Computed values

## tetragonal Al<sub>5</sub>Ni<sub>4</sub>Ta (P4/mmm)
DFT-r2SCAN results
hyperbolic bandwidth: 0.00 eV
⟨ε<sub>2</sub>^inter⟩ (800–2500 nm): 30

## monoclinic In<sub>3</sub>Pd<sub>2</sub>La<sub>3</sub> (C2/m)
DFT-r2SCAN results
hyperbolic bandwidth: 0.00 eV
⟨ε<sub>2</sub>^inter⟩ (800–2500 nm): 39

## Zr2Ni3Si (R-3m)
DFT-r2SCAN results
hyperbolic bandwidth: 0.00 eV
⟨ε<sub>2</sub>^inter⟩ (800–2500 nm): 45

## monoclinic OsTlOBr<sub>4</sub> (C2/m)
r2SCAN+rVV10 results
hyperbolic bandwidth: 0.65 eV
⟨ε<sub>2</sub>^inter⟩ (800–2500 nm): 8.9